First-principles data

isolated V adatom on the bare InP(110) surface by r2SCAN+rVV10 (remark: the adatom is metastable, as it's lower once it enters or rearranges the surface; it lies within the top layers, so is no ordinary adatom; functionals disagree on its spin) → nearest-neighbor P distance at the lowest-energy site 2.54 Å, elevation above the unadsorbed surface's outermost atom at the energetically lowest site -0.01 Å, Bader partial charge at the energetically preferred site 0.99 e, absolute Hirshfeld spin moment of the adatom at its most stable site 2.71 μB